Simulation summary

Crystal, Symmetry, Theory, Remark, ΔE_f [eV per atom]
PbB2Se4, I422, LDA, -, -0.19
CsK2Na2H5, C2/m, PET-MAD-S 1.6 (machine-learned potential), -, -0.21
Ca3Al4Sn2, P-62m, HSE06, doubtful: it includes the strain energy of another functional's geometry, -0.41
Zr3BN, R-3, HSE06, -, -0.95
Cd4MgS4Se, R3m, PBEsol, -, -0.78
Mo2GaC, R3m, HSE06, -, -0.15
Heusler NbRu2Ga, -, AM05+SOC, -, -0.51
Mg3Zn3S2Se2Te2, P1, r2SCAN+D3(BJ), doubtful: it includes the strain energy of another functional's geometry, -1.04
Hf2SnS4Se2, Cm, SevenNet-0+D3(BJ) (machine-learned potential), -, -1.23
Zn5InGe, P4/mmm, WC, doubtful: it includes the strain energy of another functional's geometry, 0.19
Ag2HfBr4Cl2, C2/m, rVV10, -, -1.24
MgLaNO, P4/mmm, LDA, -, -1.97
Li2GeF6, P-31m, SevenNet-0 (machine-learned potential), -, -2.68
Rb2LiZrOF5, I4mm, optPBE-vdW, -, -3.35
Y4SeS5, Cm, PET-OMat-S (machine-learned potential), -, -2.07
B2Al2PAs3, Cm, LAK, doubtful: it includes the strain energy of another functional's geometry, -0.15